Calculated properties

compound; symmetry; system; method; remark; result
hexagonal GeNb3S6; P63/mcm; after r2SCAN structural relaxation; HSE06 + Boltzmann transport with a constant mean free path; "the same calculation in r2SCAN missed its lab check; so anisotropic that a polycrystal's value can lie far from the mean"; "ordinary RH at 295 K (H ∥ a, low-field limit, negative if electron-like) 9.60 ×10⁻¹⁰ m³/C; 295 K low-field ordinary Hall coefficient (B along c, electrons negative, holes positive) 14.7 ×10⁻¹⁰ m³/C; orientationally averaged weak-field ordinary Hall coefficient at 295 K 11.3 ×10⁻¹⁰ m³/C"
gaseous CdCl2⁻; -; doublet, anion of: cadmium dichloride; ωB97X-D3(BJ); -; "Cd–Cl distance (center to ligand) 2.482 Å; θ_Cl-Cd-Cl 118 degrees"
gaseous GeEt2; -; -; PBE0-D3(BJ); -; "Ge-L bond length (L bound through C) 1.995 Å; q(Ge) of the central atom, IAO 0.50 e; Bader charge of the central Ge atom 0.83 e"
wurtzite gallium nitride; P63mc; sulfur hopping between interstitial positions, path: the lowest for long-range travel within one plane, charge 0; DFT (r2SCAN); "a rival form or path lies close; not checked against measurements"; "migration volume ΔVm = ∂Em/∂P -0.5 Å³; dE_m/dε for in-plane biaxial strain, (001) plane (ε > 0 in tension) -24 meV/%; (∂Em/∂ε)_min over orientations, uniaxial stress along [100], tension positive -43 meV/%; maximum strain derivative of the migration barrier over orientations, uniaxial stress along [100] (tensile strain positive) 62 meV/%"
gas-phase reaction HfCpCl3 + Si(OH)(OSiH3)3 → HfCp(OH)Cl2 + SiCl(OSiH3)3; -; "second reactant: a molecular model of a lone silanol; surface modeled: silica"; CCSD(T)//ωB97X-D3(BJ); not checked against measurements; ΔrH(298 K) 42.2 kJ mol⁻¹
C adatom on Os2Al3-type Ru2Al3(110), one per surface cell; -; surface unit cell of area 155 Å²; LAK + Boltzmann transport; the same calculation in r2SCAN missed its lab check on pure metals; "surface diffuseness 1 − p (0 = fully specular) 0.494; (ρ_film − ρ0)·t/2 for a thick film with two identical surfaces, averaged over current directions 25.36 μΩ cm nm; resistivity increase due to surface scattering times film thickness, per surface, for thick films carrying current along [1-10] 18.62 μΩ cm nm; resistivity increase due to surface scattering times film thickness, per surface, for thick films carrying current along [001] 32.14 μΩ cm nm; effective diffuse-scattering area per defect 13.5 Å²; ρt (defective) − ρt (clean), scaled to an areal defect density of 1 nm⁻² 6.94 μΩ cm nm"
gas-phase dissociation GaMe2Br → GaMeBr + CH3; -; -; B2GP-PLYP-D3(BJ)//ωB97X-D3(BJ); not checked against measurements; bond dissociation energy D_0 3.12 eV
α-cristobalite SiO2(101) with 4.9 Si-CH3 per nm² and adsorbed Mo(CO)6; -; non-dissociative adsorption, θ = 0.61 nm⁻²; r2SCAN+rVV10; -; "surface deformation energy 0.05 eV; energy cost of distorting the adsorbate from its free geometry to its adsorbed geometry 0.01 eV; interaction energy between the deformed adsorbate and the deformed surface -0.44 eV; nonlocal dispersion component of E_ads -0.38 eV"